Crystal, Symmetry, System, Functional, Remark, Defect formation enthalpy ΔHf [eV]
In3YN4, Pm-3m, "neutral N vacancy (next to 6 In), 32-atom cell, μi = μi(pure element)", PBEsol, -, 1.34
Nb6InS8, P3, "neutral S interstitial, 30-atom cell, from the pure elements", r2SCAN-L, doubtful: it includes the strain energy of another functional's geometry, 0.70
Pd5SnTe2, -, "neutral Pd-on-Sn antisite in a sheet, 32-atom cell, from the pure elements", SOGGA, doubtful: it includes the strain energy of another functional's geometry, 2.50
CdCsN3O6, R3, "neutral H interstitial defect, 33-atom cell, μi = μi(pure element)", OFR2, doubtful: it includes the strain energy of another functional's geometry, 0.59
SnCdGe2O7, Imma, "neutral antisite Sn on the Cd sublattice, 44-atom cell, μi = μi(pure element)", PBEsol, -, 0.63
Sn3NiIr2Sc3, P31m, "neutral Sn vacancy, 27-atom cell, μi = μi(pure element)", BEEF-vdW, doubtful: it includes the strain energy of another functional's geometry, 2.37
Sn2RhIrMg4, P-6m2, "neutral Sn vacancy (next to 3 Rh), 32-atom cell, μi = μi(pure element)", HSE06, doubtful: it includes the strain energy of another functional's geometry, 3.09
Cu9ScMg2, C2/m, "neutral antisite Cu on the Mg sublattice, 36-atom cell, μi = μi(pure element)", PET-MAD-S 1.6 (machine-learned potential), -, 0.84
SrZn2P2, P-3m1, "neutral Zn interstitial, 30-atom cell, from the pure elements", BEEF-vdW, -, 2.31
Ga6Ta10C, P-31m, "neutral O interstitial defect, 34-atom cell, μi = μi(pure element)", SevenNet-0 (machine-learned potential), -, -3.30
GaZrSc2N, P4/mmm, "neutral Zr self-interstitial, 30-atom cell, μi = μi(pure element)", mBEEF, doubtful: it includes the strain energy of another functional's geometry, 3.99
In3Sc2YN6, Cm, "neutral Sc vacancy (site 1 of 2), 24-atom cell, μi = μi(pure element)", PBEsol, doubtful, 9.05
ScYAs2O8, I-4m2, "neutral antisite As on the Sc sublattice, 48-atom cell, μi = μi(pure element)", r2SCAN+D3(BJ), -, 8.75
IrAsTe, P213, "neutral antisite Ir on the As sublattice, 48-atom cell, μi = μi(pure element)", HSE06, doubtful: it includes the strain energy of another functional's geometry, 2.96
TaHfScO6, P42nm, "neutral Ta vacancy, 36-atom cell, μi = μi(pure element)", HSE06, doubtful: it includes the strain energy of another functional's geometry, 19.56
ZrSn3SSe7, P1, "neutral S-on-Se antisite (site 1 of 7), 24-atom cell, from the pure elements", LDA, doubtful: it includes the strain energy of another functional's geometry, -0.43
AlIn5N5As, P1, "neutral O interstitial defect, 24-atom cell, μi = μi(pure element)", HSE06, doubtful: it includes the strain energy of another functional's geometry, -0.48
LiSn2BiSe4, P2/m, "neutral Bi-on-Sn antisite (site 1 of 2), 32-atom cell, from the pure elements", HSE06, doubtful: it includes the strain energy of another functional's geometry, 0.38
Ga2Zn6Y, P4/mmm, "neutral antisite Ga on the Y sublattice, 36-atom cell, μi = μi(pure element)", PET-OMAD-S (machine-learned potential), -, 2.93
Ga2Au8Mg, P-1, "neutral Ga self-interstitial, 33-atom cell, μi = μi(pure element)", MACE-MPA-0 (machine-learned potential), -, 0.32
AuSr6Ba2, Fm-3m, "neutral Sr vacancy, 36-atom cell, μi = μi(pure element)", PBEsol, -, 1.29
GaCuPt2, I4/mmm, "neutral Pt vacancy, 32-atom cell, μi = μi(pure element)", r2SCAN+SOC, -, 1.41
In4AsSb3, Pmm2, "neutral As vacancy, 32-atom cell, μi = μi(pure element)", r2SCAN+D3(BJ)+SOC, doubtful: it includes the strain energy of another functional's geometry, 2.91
Al3Ti2Hf4C3, C2/c, "neutral C vacancy (site 1 of 2), 24-atom cell, μi = μi(pure element)", LDA, doubtful: it includes the strain energy of another functional's geometry, 3.47
NbWRuCo5, Pmm2, "neutral W-on-Nb antisite, 32-atom cell, from the pure elements", rev-vdW-DF2, doubtful: it includes the strain energy of another functional's geometry, 0.39
PtRuTa2, I4/mmm, "neutral Ta vacancy, 32-atom cell, μi = μi(pure element)", HSE06, doubtful: it includes the strain energy of another functional's geometry, 2.47
Ga2In2N3As, Cm, "neutral In vacancy (next to 2 N), 32-atom cell, μi = μi(pure element)", PET-MAD-S 1.6 (machine-learned potential), -, 0.73
PbBPO5, P3121, "neutral O self-interstitial, 24-atom cell, μi = μi(pure element)", HSE06, doubtful: it includes the strain energy of another functional's geometry, 1.66
Y2Pt5Si2, P4/mmm, "neutral Y vacancy (12-fold site), 36-atom cell, from the pure elements", HSE06, doubtful: it includes the strain energy of another functional's geometry, 5.21
W3RhB3, Cmcm, "neutral W-on-Rh antisite, 42-atom cell, from the pure elements", r2SCAN, -, 1.22
W2TiZrSi8, C222, "neutral Si vacancy (next to 9 Si, 1 Ti, 2 W and 2 Zr), 24-atom cell, μi = μi(pure element)", r2SCAN, -, 1.44
Zr2CS MAX phase, -, "neutral C vacancy, 32-atom cell, μi = μi(pure element)", PET-OMat-S (machine-learned potential), -, 2.58